formula & symmetry & theory & longitudinal speed of sound in a polycrystal [km/s] & transverse speed of sound in a polycrystal [km/s] & elastic Debye temperature [K] \\
\hline
ordered Zr0.75Ti1.25N & Imm2, No. 44 & PBEsol & 7.764 & 4.393 & 612.1 \\
Ca2S2Te2Th & Cmmm, No. 65 & PBEsol & 3.575 & 1.948 & 208.3 \\
Co4MgZr & F-43m, No. 216 & EAM (force field) & 5.863 & 2.938 & 406.3 \\
Al2As2GaInSb2 & Cm, No. 8 & PBEsol & 4.501 & 2.521 & 278.1 \\